At the RPBE level, interstitial O at the coincidence interface of tetragonal MoSi2(110) with N-terminated TiN(111) (one solute atom per 0.71 nm², matched at 4:9 surface cells, rotated by 0.1°, TiN strained by 0.9% and 0.6%) (remark: not checked against measurements; an idealized interface, with no sites tried inside the TiN) shows a segregation energy of the most favorable segregation site, with respect to an interstitial site in bulk MoSi2 (negative for binding) of -3.27 eV.

At the RPBE level, C11b MoSi2 (103)[010] symmetric tilt grain boundary containing interstitial H (one solute atom per 0.99 nm²) (remark: not checked against measurements) shows a segregation energy of the most favorable segregation site, with respect to an interstitial site in bulk MoSi2 (negative for binding) of -0.02 eV.

At the r²SCAN+rVV10 level, interstitial N at the coincidence interface of tetragonal MoSi2(110) with two sheets of graphene (one solute atom per 0.71 nm², matched at 4:13 surface cells, rotated by 13.9°, graphene strained by 2.1% and 1.8%) (remark: not checked against measurements; an idealized interface, with no sites tried inside the graphene) shows a segregation energy of the most favorable segregation site, with respect to an interstitial site in bulk MoSi2 (negative for binding) of -4.49 eV.

According to r2SCAN, interstitial H at the coincidence interface of tetragonal MoSi2(110) with Ta-terminated WC-type TaN(0001) (most stable interstitial site, one solute atom per 0.71 nm², matched at 4:9 surface cells, rotated by 0.1°, TaN strained by 2.8% and 2.5%) (remark: not checked against measurements; an idealized interface, with no sites tried inside the TaN) has a segregation energy referenced to an interstitial site in bulk MoSi2 (negative values favor segregation) of -1.16 eV.

At the r2SCAN level, interstitial C at the coincidence interface of tetragonal MoSi2(110) with bcc Ta(110) (most stable interstitial site, one solute atom per 1.06 nm², matched at 3:7 surface cells, rotated by 24.7°, Ta strained by 1.4% and -3.1%) (remark: not checked against measurements; an idealized interface, with no sites tried inside the Ta) shows a segregation energy referenced to an interstitial site in bulk MoSi2 (negative values favor segregation) of -5.03 eV.

According to RPBE, interstitial N at the coincidence interface of tetragonal MoSi2(110) with β-Si3N4(0001) (one solute atom per 0.53 nm², matched at 3:1 surface cells, rotated by 29.9°, Si3N4 strained by 3.1% and 2.8%) (remark: not checked against measurements; an idealized interface, with no sites tried inside the Si3N4) has a segregation energy of the most favorable segregation site, with respect to an interstitial site in bulk MoSi2 (negative for binding) of -3.20 eV.

At the r2SCAN level, interstitial H at the coincidence interface of tetragonal MoSi2(110) with Ru(0001) (most stable interstitial site, one solute atom per 1.24 nm², matched at 7:19 surface cells, rotated by 4.2°, Ru strained by 1.6% and 1.3%) (remark: not checked against measurements; an idealized interface, with no sites tried inside the Ru) shows a segregation energy referenced to an interstitial site in bulk MoSi2 (negative values favor segregation) of -1.05 eV.

At the r2SCAN level, H in an interstitial site at the coincidence boundary between MoSi2(110) (tetragonal) and SiC(111) (3C polytype, Si-terminated) (most stable interstitial site, one solute atom per 0.71 nm², matched at 4:9 surface cells, rotated by 0.1°, SiC strained by -2% and -2.3%) (remark: not checked against measurements; an idealized interface, with no sites tried inside the SiC) shows a segregation energy referenced to an interstitial site in bulk MoSi2 (negative values favor segregation) of -1.29 eV.

At the r2SCAN level, interstitial C at the metastable form of the coincidence interface of tetragonal MoSi2(110) with O-terminated α-quartz SiO2(0001) (one solute atom per 1.59 nm², matched at 9:7 surface cells, rotated by 19°, SiO2 strained by 4.4% and 4%) (remark: not checked against measurements; an idealized interface, with no sites tried inside the SiO2; the partner has distorted; the clean interface may be only metastable; may not be fully relaxed; the host has moments that may be an artifact) shows a segregation energy of the most favorable segregation site, with respect to an interstitial site in bulk MoSi2 (negative for binding) of -4.72 eV.